formula, symmetry, system, method, result, observed
Ba4Hf3PbO12, P4/mmm, -, r2SCAN meta-GGA, length of lattice vector a 4.203 Å; unit cell dimension c 16.81 Å; ρ 8.300 g/cc; average nearest-neighbour interatomic distance 2.264 Å, -
calcium peroxide (CaO2), C2/c, +2% uniaxial strain parallel to [010], r2SCAN meta-GGA, length of lattice vector a 7.053 Å; length of lattice vector b 3.628 Å; unit cell dimension c 6.649 Å; ρ 3.214 g/cc; average nearest-neighbour interatomic distance 1.790 Å; minimum first-shell distance around O 1.490 Å, unstrained CaO2 (I4/mmm): density = 3.23 g/cm³